Calculated properties

## CO2* → CO* + O* on Si-terminated tetragonal MoSi2(112) with 12.1 O/nm² preadsorbed, slab area 1.24 × 10⁻¹⁴ cm² per cell
r2SCAN+rVV10//rev-vdW-DF2 results
remark: the same calculation in rev-vdW-DF2 missed its lab check on clean surfaces' barriers; the surface itself rearranges; the layer rearranges into a higher form than its reference, and a lower one may exist; the layer has a lower arrangement that the search missed; the barrier may be too high, as the path starts above the reactants' lowest state; may include a further rebuilding of the surface
reverse activation barrier from the separately adsorbed products: 1.97 eV

## single gas-phase pair of neutral Ti and Cd atoms, lowest state found, E_int/V_nn, with V_nn the nuclear repulsion energy
scalar-relativistic r2SCAN results
remark: not checked against measurements; r2SCAN's free Ti atom has a configuration that isn't the lowest in CCSD(T)
Coulomb screening function at an internuclear distance of 1.6 Å: 0.00139
Coulomb screening function at an internuclear distance of 1.8 Å: 0.000718
Coulomb screening function at an internuclear distance of 2 Å: 0.000339
Coulomb screening function at an internuclear distance of 2.2 Å: 0.000122
Coulomb screening function at an internuclear distance of 2.4 Å: 1.18e-06
Coulomb screening function at an internuclear distance of 2.6 Å: -6.09e-05

## Si dangling bond back-bonded to two Si and one O near the Al2O3/Si(001) interface, 0.6 Å into the Si from interface 1, the upper (001) face of Si against Al2O3, total charge 0, reaction: Si• + HF → Si-F + H
RPBE + transition-state theory with a kT/h prefactor results
remark: one path at one site in one model; a route with other bond changes is lower; the released atom ends up bonded, not free; not checked against measurements
order of magnitude, log10(k/s⁻¹), of the forward rate with zero-point vibrational energy correction at 125 °C: -1.0
order of magnitude, log10(k/s⁻¹), of the forward rate with zero-point vibrational energy correction at 400 °C: 4.9
log10 k_r (s⁻¹, ZPE-corrected, T = 125 °C): -4.3
log10 k_r (s⁻¹, ZPE-corrected, T = 400 °C): 3.0

## amorphous InGaZnO4 of low density (5.24 g/cm³), In atom (with a share of the trapped electrons; neighbours O at 2.15, 2.29, 2.31 and 2.54 Å; nearest metal In at 2.86 Å; 3.44 Å from the defect) at interstitial H (charge -1; as a hydroxyl; nearest metals In at 2.6 Å, Zn at 2.6 Å, Ga at 3.0 Å, Ga at 3.0 Å and Ga at 3.1 Å)
LAK ΔSCF on r2SCAN geometries results
remark: not checked against measurements; a learned potential made the glass; metals trap two of the electrons, and in HSE06 such forms are almost never as stable as charge +1; without the cell's charged background, about 0.2 eV higher per unit of positive charge
In 3d XPS binding energy shift vs. the mean over In atoms in the defect-free film: -0.17 eV

## bond scission of adsorbed RhO2 that gives RhO* and O* on rhodium (211)
rev-vdW-DF2 results
rhodium-oxygen distance in the activated complex (bond being broken): 2.49 Å
absolute value of the transition-state imaginary frequency, frozen slab: 184 1/cm
q_ads(TS), net Bader charge: -1.16 e
ZPE(TS) − ZPE(reactant state): -0.02 eV

## SiO2 (silicon dioxide), knocked-on oxygen atom, α-quartz prototype, PKA CN = 2 (Si), N = 180 atoms, T = 0 K, v_0 along [-0.02 0.02 0.01 -1], 43° to a PKA→neighbor bond, impact parameter b = 1.1 Å for Si 1.2 Å downrange, E_PKA = 22.6 eV, single run
r2SCAN molecular dynamics results
recoil atom displacement after 2.73 fs: 0.44 Å
recoil atom displacement after 4.1 fs: 0.64 Å
recoil atom displacement after 5.55 fs: 0.83 Å
recoil atom displacement after 8.76 fs: 1.23 Å
recoil atom displacement after 12.19 fs: 1.61 Å
recoil atom displacement after 19.08 fs: 2.26 Å

## C4H4O4(aq), singlet, protonated at carboxyl O ×2; ligand, in any protonation state: maleate
ωB97M-V/SMD//B3LYP-D4 with 12 explicit outer waters results
mean total intrinsic atomic orbital (IAO) charge of the outer-shell waters: 0.13 e

## cubic zinc telluride, substitutional Cu impurity at the Zn site
HSE06 results
remark: spin-orbit coupling matters here, and is left out; may be too deep; less sure for a partly filled d or f shell; this method missed its lab check
acceptor level (0/−1) above E_v: 0.27 eV
acceptor level (0/−1) below E_c: 2.06 eV
measured: ZnTe (F-43m): defect level above the valence band = 148 meV, or 0.148 eV (for Cu, acceptor), defect level above the valence band = 0.15 eV (for Cu, acceptor, Cu on Zn site)

## beta-Ga2O3 (space group C2/m), Ti on Ga's site, on the 4i site with 6 O neighbours at a mean 2.00 Å
r2SCAN with HSE06 band edges results
remark: a further charge may be stable; this method missed its lab check
highest stable charge state: 1 e
lowest stable charge state q: 0.00 e

## PH3 on the 0.5 ML threefold-O (2×1) precovered W(110) surface, intact molecule, surface coverage 0.88 nm^-2
r2SCAN+rVV10 results
remark: not checked against measurements; at best metastable, as a reacted form is lower in r2SCAN+rVV10
adsorption energy E_ads (negative = exothermic): -1.22 eV

## amorphous In-Ga-Zn oxide (In:Ga:Zn = 2:1:2), Zn atom (bonded to 4 O; to 5 O without the defect; 2.44 Å from the defect) at an O vacancy (charge +2; the missing O was bonded to 2 In, 1 Ga and 1 Zn; nearest metals Ga at 2.1 Å, Zn at 2.4 Å, In at 2.4 Å, In at 2.6 Å and Ga at 3.2 Å)
r²SCAN results
remark: such values missed their lab check; a learned potential made the glass
⁶⁷Zn quadrupole coupling C_Q (eQV_zz/h): 18.0 MHz
η (EFG): 0.27

## dissociative attachment of a free electron to MoO2I2 (gas phase, products MoOI2⁻ and O)
r2SCAN-D4//ωB97X-D3(BJ) results
remark: not checked against measurements
thermochemical onset at 0 K: 4.24 eV

## amorphous HfO2 with 6.7 OH per nm², reaction Hf(NEtMe)4 → HfC12H32N4(H)* (in which the surface's O-H bond parts, with what it took from the surface in brackets; Hf(NEtMe)4 = tetrakis(ethylmethylamido)hafnium) at a full inhibitor layer of trimethoxy(propyl)silane (bound by Si(nPr)(OMe)3 + H* → SiC5H13O2* + CH4O; 2.5 per nm²), 1.19 nm² cell
ωB97M-V//r2SCAN+rVV10 results
remark: not checked against measurements; an unconfirmed saddle; one patch of a glass that a learned potential made
transition-state energy referenced to the reactants at infinite separation: 1.07 eV
surface reaction barrier starting from the adsorbed state: 1.91 eV
change in transition-state energy due to the inhibitor (inhibited − uninhibited, most favorable site on each): 2.72 eV

## decomposition of SiClF2* into SiClF* and F* over Si/Ti-terminated TiSi2(131) in the C54 phase (lattice constants ordered a < b < c)
rev-vdW-DF2 results
fluorine-silicon distance in the activated complex (bond being broken): 2.17 Å
absolute value of the transition-state imaginary frequency, frozen slab: 169 1/cm
q_ads(TS), net Bader charge: -0.81 e
ZPE(TS) − ZPE(reactant state): -0.02 eV

## added Cu atom in a-Ru50Ti50, initial guess: largest voids, structure relaxed, mean across sites
r²SCAN results
remark: a learned potential made the glass
Bader charge of Cu at the saddle point of the lowest-barrier hop: -0.69 e
V_B(Cu) at the TS of the lowest-E_a hop: 15.0 Å3
magnetic moment of Cu at the saddle point of the lowest-barrier hop: 0.0 Bohr magnetons
d_NN(Cu) at the saddle point of the lowest-barrier hop: 2.35 Å

## tantalum-doped TiO2 (anatase) with titanium vacancies (Ti sites per 16 f.u.: 4 substituted, 1 empty), most stable configuration found, fully relaxed cell, C2 symmetry, ideal anatase axes with a ≤ b
LDA results
remark: the same calculation in PBEsol on the r2SCAN+rVV10 structure missed its lab check
electronic contribution to the permittivity along a: 6.33
ε_∞ along b: 6.33
optical dielectric constant along the c axis: 5.80